vdW-DF-C09 predicts that the (100) surface of SrPd2InSn in P4/nmm (4.7 Å film) has an electron work function of 2.83 eV.

DFT-r2SCAN predicts that a (100) film of VZnGa2 (about 9 Å thick, with Nb for the outermost V) (remark: doubtful) has an electron work function of 4.48 eV.

HISS predicts that a neutral vacancy on the aluminum sublattice (site 3 of 3) in a sheet of GaAl3N3Sb (32-atom supercell) (remark: doubtful) has an electron work function of 4.67 eV.

DFT-r2SCAN gives a slab model of the (010) surface of TaRu (~10 Å thick, outermost Ru replaced by Co) (remark: doubtful) an electron work function of 4.79 eV.

DFT-HSE06 gives the (110) surface plane of monoclinic Au4Ag7Sb in C2/m (film 11.2 angstroms in thickness) an electron work function of 4.44 eV.

r2SCAN+D3(BJ)-ATM predicts that the (110) surface of Li2CaGe in Fm-3m (6.9 Å film) has an electron work function of 3.39 eV.

DFT-PBEsol gives the (010) surface plane of orthorhombic RuCo4Ni in Amm2 (film 5.0 angstroms in thickness) an electron work function of 4.62 eV.

DFT-HSE06 predicts that the (110) surface of AgAl3 in P4/nmm (10.2 Å film) has an electron work function of 4.43 eV.

DFT-r2SCAN gives the (010) surface plane of monoclinic SrCa3Zn in Cm (film 4.1 angstroms in thickness) an electron work function of 2.57 eV.

DFT-r2SCAN predicts that the (110) surface plane of tetragonal LaPtAuGa2 in P4/nmm (film 8.7 angstroms in thickness) has an electron work function of 3.94 eV.

r2SCAN+SOC predicts that the (100) surface plane of tetragonal Pd2CuIn in I4/mmm (film 6.1 angstroms in thickness) has an electron work function of 4.41 eV.

DFT-HSE06 gives the (110) surface plane of tetragonal Sn4BiTe5 in I4/m (film 21.1 angstroms in thickness) an electron work function of 3.73 eV.

DFT (LDA) gives the (110) surface plane of cubic RhPtGe in F-43m (film 10.1 angstroms in thickness) an electron work function of 5.17 eV.

DFT-HSE06 gives the (0001) surface plane of rhombohedral Ti8Ta6Al in R-3 (film 11.2 angstroms in thickness) an electron work function of 3.41 eV.

r2SCAN+SOC predicts that the (001) surface plane of monoclinic Au2Pd3Sn2 in C2/m (film 13.0 angstroms in thickness) has an electron work function of 4.63 eV.

DFT-r2SCAN predicts that the (010) surface plane of monoclinic TaNbMoP3 in Cm (film 6.5 angstroms in thickness) has an electron work function of 4.26 eV.

DFT-r2SCAN gives the (110) surface plane of cubic Cs2TcBr6 in Fm-3m (film 14.8 angstroms in thickness) an electron work function of 5.54 eV.

DFT-r2SCAN gives the (110) surface plane of tetragonal TaWMo2 in P4/mmm (film 9.0 angstroms in thickness) an electron work function of 4.65 eV.

r2SCAN+SOC gives the (101) surface plane of tetragonal W3B2 in P4/mbm (film 9.7 angstroms in thickness) an electron work function of 4.28 eV.

DFT-PBEsol gives the (110) surface of ZrTiCoPd in P4mm (8.3 Å film) an electron work function of 3.93 eV.

DFT-r2SCAN gives the (010) surface plane of triclinic PdSeI2 in P-1 (film 12.7 angstroms in thickness) an electron work function of 5.70 eV.

DFT (LDA) gives the (110) surface plane of tetragonal ZrTi2C3 in I4/mmm (film 6.7 angstroms in thickness) an electron work function of 4.52 eV.

DFT (LDA) gives the (10-10) surface plane of trigonal Zr3RuRh2 in P-3m1 (film 15.9 angstroms in thickness) an electron work function of 3.94 eV.

MS-B86bl gives the (110) surface plane of cubic AuNiSb in F-43m (film 10.6 angstroms in thickness) an electron work function of 4.72 eV.

r2SCAN+SOC predicts that the (010) surface plane of orthorhombic Sc6Au5Ag in Cmmm (film 7.2 angstroms in thickness) has an electron work function of 3.59 eV.

DFT-HSE06 gives the (110) surface plane of cubic LiScIrSb in F-43m (film 6.8 angstroms in thickness) (remark: doubtful) an electron work function of 2.51 eV.

DFT-HSE06 gives the (110) surface of MoPt4 in I4/mmm (5.8 Å film) an electron work function of 5.20 eV.

DFT-PBEsol predicts that the (10-10) surface plane of rhombohedral Sc4CoPd2Zn in R-3m (film 4.0 angstroms in thickness) has an electron work function of 3.19 eV.

HSE06+D3(BJ) gives a sheet of YInSe3 in R3m (3 layers) (remark: doubtful) an electron work function of 4.37 eV.

DFT-PBEsol gives the (110) surface plane of tetragonal Sc2FePt in P4/mmm (film 6.7 angstroms in thickness) an electron work function of 3.96 eV.

DFT-r2SCAN gives the (10-10) surface plane of hexagonal La3CoAl3Si2 in P-62m (film 12.2 angstroms in thickness) an electron work function of 2.63 eV.

DFT-HSE06 gives the (11-20) surface plane of hexagonal VNiGa in P63/mmc (film 8.2 angstroms in thickness) an electron work function of 5.05 eV.